Calculated properties

a two-atom system of uncharged Ge and Cs in free space (pair potential normalized to the Coulomb repulsion of the bare nuclei, lowest electronic state obtained) was studied in scalar-relativistic r2SCAN (remark: not checked against measurements), where its interatomic screening function at 0.3 Å separation equals 0.122, its interatomic screening function at 0.35 Å separation equals 0.0967, its interatomic screening function at 0.4 Å separation equals 0.0771, its interatomic screening function at 0.45 Å separation equals 0.0610, its interatomic screening function at 0.5 Å separation equals 0.0491 and its interatomic screening function at 0.6 Å separation equals 0.0334. Within PBEsol ΔSCF on r2SCAN+rVV10 geometries, a surface W atom (bonded to 10 W, and to C of the adsorbate; level with the adsorbate-free surface's top heavy atom; one of 2 alike) beside reacted AlMe3 (split into CH3Al (on W) and 2 × CH3 (on W)) on bare W(110) (coverage 0.88 per nm²) (remark: its lab check passed, but had no case like this; other products may be lower) is found to have a binding energy of the W 4f7/2 photoemission line (zero at the Fermi level, calibrated using one measured line) of 31.22 eV and a W 4f7/2 CLS relative to the substrate component of -0.17 eV. gaseous SnHCl3 (name: trichlorohydridotin) was studied in binary-encounter-Bethe (BEB) theory on Hartree-Fock orbitals with an ωB97M-V threshold, where its maximum total electron ionization cross section σ_max equals 12.8 Å². Within PBEsol, sphalerite-type Al0.83Sc0.17N with La occupying 16.7% of the cation sublattice (fully relaxed, single Al32Sc8La8N48 SQS) (remark: not checked against measurements) is found to have an energy relative to the wurtzite phase of 67.7 meV per formula unit. Within r2SCAN+rVV10, the reaction Al(CH3)2* + F* + Al(CH3)3(g) → Al(CH3)3* + AlF(CH3)2(g) at a top Al atom (originally bonded to 5 F) on amorphous AlF3 (lateral cell area of 1.39 nm²) (remark: not checked against measurements; a state may be metastable; one site of one small amorphous model) is found to have a reaction energy of ligand uptake of 0.84 eV. the reaction Ir(hfac)(CO)2* + O* → Ir(CF3C(O)CC(CF3)O)(CO)2* + OH* on Ir(211) (hfac: hexafluoroacetylacetonate) was studied in RPBE//rev-vdW-DF2 (remark: this method puts whole depositions too far uphill), where its reaction energy with each species adsorbed separately equals 0.12 eV. The Y_Al defect in wurtzite aluminium nitride (in the q = 0 charge state) was studied in r2SCAN (remark: such values missed their lab check), where its initial-state ΔE_B(N 1s) w.r.t. perfect crystal (avg. of 3 atoms at r = 2.2 Å from defect center, lower-valued of 2 site types at this r) equals -0.49 eV, its initial-state N 1s core-level shift (CLS, binding-energy scale) from pristine bulk for one atom in the shell 2.2 Å from the defect center, higher in value of the shell's 2 site classes equals -0.27 eV, its initial-state N 1s core-level binding energy shift relative to the pristine crystal for an atom 2.9 Å from the defect center equals 0.46 eV and its initial-state N 1s core-level binding-energy shift relative to the perfect crystal, averaged over 2 atoms 3.6 Å from the defect center equals 0.16 eV. aqueous [SbCl(OH)5]⁻ (octahedral, singlet) was studied in B3LYP-D4/C-PCM with no outer waters, where its highest harmonic vibrational frequency equals 3778 cm^-1. Within CCSD(T)//ωB97X-D3(BJ), the GaH3⁻ + PH3 channel of dissociative attachment to GaH3(PH3) in the gas phase (remark: not checked against measurements) is found to have a reaction threshold energy from thermochemistry at 0 K of 0.17 eV. Within PBEsol, Zn/Zr co-substituted wurtzite AlN with cation-site fractions of 16.7% Zn and 16.7% Zr ((0001) film, equibiaxial strain +2%, one SQS realization, cell contents Al32Zn8Zr8N48) (remark: the same calculation in r2SCAN+rVV10 missed its lab check) is found to have an ordinary component of the high-frequency dielectric tensor, E ⊥ c of 5.78 and an ion-clamped dielectric constant parallel to c of 6.04. Within LAK on r2SCAN geometries, an O atom (bonded to 2 In and 1 Ga; 2.76 Å from the defect) at interstitial H (charge -1; as a hydroxyl; nearest metals Ga at 2.5 Å, In at 2.8 Å, Zn at 2.8 Å, Zn at 3.2 Å and Ga at 3.3 Å) in amorphous phase of In-Ga-Zn-O with 3:1:2 cation stoichiometry (remark: such values missed their lab check; a learned potential made the glass; it may ionize in a larger cell; metals trap two of the electrons, and in HSE06 such forms are almost never as stable as charge +1) is found to have a NQCC C_Q for ¹⁷O of -4.93 MHz. Within PBEsol, a W vacancy in a stack of monoclinic HfO2(010) between W(110) electrodes with 5.6 more O per nm² (electrode surface layer at interface 1, local coordination 1×O + 10×W, areal concentration 9.4×10¹³ cm⁻²) (remark: one site in one model; not checked against measurements) is found to have a formation energy at the electrode's Fermi level (against bcc W) of 1.84 eV.